- W2RuSe4 (P-1), (010) face, t_film = 13.2 Å: HSE06 mean nearest-neighbor separation 2.498 Å, slab thickness between the outermost nuclei 11.67 Å, shortest nearest-neighbor distance 2.467 Å
- LaIrZn (P-6m2), (11-20) face, t_film = 6.5 Å: r2SCAN mean nearest-neighbor separation 2.639 Å, slab thickness between the outermost nuclei 4.306 Å, shortest nearest-neighbor distance 2.410 Å
- MnFe2Pt (I4/mmm), (100) face, t_film = 3.6 Å: PBEsol (remark: not the ground state) mean nearest-neighbor separation 2.456 Å, slab thickness between the outermost nuclei 2.362 Å, shortest nearest-neighbor distance 2.375 Å
- Co5Ge3 (P63/mcm), (10-11) face, t_film = 7.4 Å: r2SCAN mean nearest-neighbor separation 2.345 Å, slab thickness between the outermost nuclei 6.781 Å, shortest nearest-neighbor distance 2.321 Å
- FeCo5Ga6 (Immm), (001) face, t_film = 18.1 Å: r2SCAN mean nearest-neighbor separation 2.435 Å, slab thickness between the outermost nuclei 16.38 Å, shortest nearest-neighbor distance 2.380 Å
- BaSr2Zn4 (Immm), (100) face, t_film = 4.4 Å: r2SCAN mean nearest-neighbor separation 2.889 Å, slab thickness between the outermost nuclei 4.017 Å, shortest nearest-neighbor distance 2.598 Å
- Zr5TaZn4 (P4/mmm), (110) face, t_film = 9.4 Å: r2SCAN mean nearest-neighbor separation 2.824 Å, slab thickness between the outermost nuclei 7.393 Å, shortest nearest-neighbor distance 2.766 Å
- LaIr2Ga2 (P4/nmm), (100) surface, 6.4 Å film: r2SCAN mean nearest-neighbor separation 2.571 Å, slab thickness between the outermost nuclei 4.891 Å, shortest nearest-neighbor distance 2.427 Å
- CaPdPtGe2 (P4/nmm), (100) face, t_film = 4.3 Å: r2SCAN mean nearest-neighbor separation 2.557 Å, slab thickness between the outermost nuclei 2.608 Å, shortest nearest-neighbor distance 2.458 Å
- Ni8Ga2Sb, (001) film, about 11 Å thick (on the ordered crystal's own axes), with Pt for the outermost Ni: PBEsol mean nearest-neighbor separation 2.439 Å, thickness t measured between outermost atomic centres 10.47 Å, minimum distance d_min from a substitution site to any atom in the rest of the slab 2.496 Å
- SrNiGe2 (Cmcm), (001) face, t_film = 6.3 Å: r2SCAN mean nearest-neighbor separation 2.598 Å, slab thickness between the outermost nuclei 4.417 Å, shortest nearest-neighbor distance 2.327 Å
- CuBSSe (Cc), (010) surface, 10.8 Å film: HSE06 mean nearest-neighbor separation 2.045 Å, slab thickness between the outermost nuclei 10.26 Å, shortest nearest-neighbor distance 1.868 Å
- AgCu2Zn3 (P4/mmm), (110) surface, 4.0 Å film: r2SCAN mean nearest-neighbor separation 2.507 Å, slab thickness between the outermost nuclei 2.220 Å, shortest nearest-neighbor distance 2.459 Å
- TaRuCo (P63/mmc), (10-10) face, t_film = 14.6 Å: PBEsol mean nearest-neighbor separation 2.447 Å, slab thickness between the outermost nuclei 13.22 Å, shortest nearest-neighbor distance 2.256 Å
- NiAs-type NbS (P63/mmc), (11-20) surface, 4.9 Å film: r2SCAN mean nearest-neighbor separation 2.433 Å, slab thickness between the outermost nuclei 3.588 Å, shortest nearest-neighbor distance 2.378 Å
- NbVO5 (P4/nmm), (100) face, t_film = 13.5 Å: HSE06 mean nearest-neighbor separation 1.709 Å, slab thickness between the outermost nuclei 12.98 Å, shortest nearest-neighbor distance 1.566 Å